{"formula": "La₂Ir₄InAs₃", "sg": "P4̄m2, no. 115", "case": "neutral helium at an interstitial site, vs. pure elements, 30 atoms/cell", "xc": "PET-OMat-S (machine-learned potential)", "defect formation energy [eV]": 1.49}
{"formula": "In₂GaN₃", "sg": "C222₁, no. 20", "case": "neutral gallium interstitial, vs. pure elements, 24 atoms/cell", "xc": "MACE-MPA-0 (machine-learned potential)", "defect formation energy [eV]": 4.53}